DFT-r2SCAN predicts that Ag₃Mg₄Tl (Im3̄m, #229) has a DOS near EF (about ±0.4 eV) of 0.257 states/eV per atom and a mixing energy relative to MgTl and MgAg in the Pm3̄m structure of 26.17 meV per atom. DFT-PBE gives Pd (Fm-3m) (remark: doubtful) a DOS near EF (about ±0.4 eV) of 1.615 states/eV per atom. DFT (LDA) gives In (R3̄m, #166) a DOS near EF (about ±0.4 eV) of 0.460 states/eV per atom. DFT-r2SCAN gives Ca₃CdTl₂ (P3̄m1, #164) a DOS near EF (about ±0.4 eV) of 0.489 states/eV per atom.